First-principles data

Formula	Space group	Functional	V/N [Å³/atom]
Na3ICl2	Cmcm	DFT-PBE	32.6